Calculated properties

monolayer WSi2N4 on Os(10-10) by r²SCAN+rVV10 with HSE06 band edges (remark: this method failed a lab check: a barrier's change between two contacts, against spectra) -> electron barrier 1.13 eV, hole barrier 1.56 eV
chalcopyrite MgGeP₂ (110) contacted by cubic LaSb (100) by r²SCAN+rVV10 with HSE06 band edges (remark: this method failed a lab check: a barrier's change between two metals on one substrate) -> electron barrier 0.688 eV, hole barrier 1.40 eV
tetragonal AgAlSe₂ (101) contacted by 1T-PtTe₂ (0001) by r²SCAN+rVV10 with HSE06 band edges (remark: this method failed a lab check: a barrier's change between two metals on one substrate) -> electron barrier 0.977 eV, hole barrier 1.34 eV
Pm-3m Cu3Au(100) on Fm-3m MgO(100) by r²SCAN+rVV10 with HSE06 band edges (remark: this method failed a lab check: a barrier's change between two metals on one substrate) -> electron barrier 2.96 eV, hole barrier 3.73 eV
monolayer SnS on PdTe2 by r²SCAN+rVV10 with HSE06 band edges (remark: this method failed a lab check: a barrier's change between two contacts, against spectra) -> electron barrier 1.29 eV, hole barrier 0.843 eV
tetragonal LaCuOS (101) contacted by hexagonal Mg (101̄1) by r²SCAN+rVV10 with HSE06 band edges (remark: this method failed a lab check: a barrier's change between two metals on one substrate) -> electron barrier 0.908 eV, hole barrier 1.95 eV
orthorhombic Ag₃PS₄ (100) contacted by fcc Cu (111) by r²SCAN+rVV10 with HSE06 band edges (remark: this method failed a lab check: a barrier's change between two metals on one substrate) -> electron barrier 0.693 eV, hole barrier 1.60 eV
cubic BP (110) contacted by fcc Pd (110) by r²SCAN+rVV10 with HSE06 band edges (remark: this method failed a lab check: a barrier's change between two metals on one substrate) -> electron barrier 1.29 eV, hole barrier 0.662 eV
I41/amd YSi2(001) on Cmc21 Ca3Ti2O7(100) by r²SCAN+rVV10 with HSE06 band edges (remark: this method failed a lab check: a barrier's change between two metals on one substrate) -> electron barrier 0.218 eV, hole barrier 3.81 eV
NiAl (110)–LiF (001) interface by r²SCAN+rVV10 with HSE06 band edges -> electron barrier 5.63 eV
Cmc21 WP2(010) on P-3m1 ZrS2(0001) by r²SCAN+rVV10 with HSE06 band edges (remark: this method failed a lab check: a barrier's change between two metals on one substrate) -> electron barrier 0.244 eV, hole barrier 1.43 eV
trigonal CaCd₂As₂ (0001) contacted by fcc Al (111) by r²SCAN+rVV10 with HSE06 band edges (remark: this method failed a lab check: a barrier's change between two metals on one substrate) -> electron barrier 0.843 eV, hole barrier 0.0626 eV
Fm-3m Al(110) on Fm-3m Li2S(111) by r²SCAN+rVV10 with HSE06 band edges (remark: this method failed a lab check: a barrier's change between two metals on one substrate) -> electron barrier 1.99 eV, hole barrier 2.34 eV
Pnma CoB(110) on Pnma YScO3(001) by r²SCAN+rVV10 with HSE06 band edges (remark: this method failed a lab check: a barrier's change between two metals on one substrate) -> electron barrier 2.99 eV, hole barrier 3.31 eV
orthorhombic LaFeO₃ (110) contacted by hexagonal Zr (0001) by r²SCAN+rVV10 with HSE06 band edges (remark: this method failed a lab check: a barrier's change between two metals on one substrate) -> electron barrier 1.01 eV, hole barrier 2.65 eV
cubic AlP (110) contacted by body-centered tetragonal In (001) by r²SCAN+rVV10 with HSE06 band edges (remark: this method failed a lab check: a barrier's change between two metals on one substrate) -> electron barrier 0.819 eV, hole barrier 1.45 eV
orthorhombic GeS (100) contacted by trigonal TiSe₂ (0001) by r²SCAN+rVV10 with HSE06 band edges (remark: this method failed a lab check: a barrier's change between two metals on one substrate) -> electron barrier 1.53 eV, hole barrier 0.158 eV
cubic GaP (110) contacted by rutile RuO₂ (100) by r²SCAN+rVV10 with HSE06 band edges (remark: this method failed a lab check: a barrier's change between two metals on one substrate) -> electron barrier 1.51 eV, hole barrier 0.699 eV
wurtz-stannite AgCd₂GaS₄ (100) contacted by B2 HoRh (110), coincidence cell 2 by r²SCAN+rVV10 with HSE06 band edges (remark: this method failed a lab check: a barrier's change between two metals on one substrate; 4f levels left out) -> electron barrier 0.00235 eV, hole barrier 2.22 eV
orthorhombic CaH₂ (100) contacted by fcc Al (111) by r²SCAN+rVV10 with HSE06 band edges (remark: this method failed a lab check: a barrier's change between two metals on one substrate) -> electron barrier 1.11 eV, hole barrier 3.02 eV
tetragonal ScVO₄ (101) contacted by fcc Cu (111) by r²SCAN+rVV10 with HSE06 band edges (remark: this method failed a lab check: a barrier's change between two metals on one substrate) -> electron barrier 0.530 eV, hole barrier 3.61 eV
rhombohedral SmSI (0001) contacted by fcc Pt (111) by r²SCAN+rVV10 with HSE06 band edges (remark: this method failed a lab check: a barrier's change between two metals on one substrate; 4f levels left out) -> electron barrier 1.12 eV, hole barrier 2.06 eV
amorphous Nd₀.₈Sc₀.₂O₁.₀₉N₀.₂₇ gate dielectric on GaN by r²SCAN with hybrid band edges (remark: a learned potential made the glass; this method failed a lab check: barrier for electrons; 4f levels left out) -> electron barrier 0.725 eV
Pt (111)–Y₂Si₂O₇ (110) interface by r²SCAN+rVV10 with HSE06 band edges -> electron barrier 3.19 eV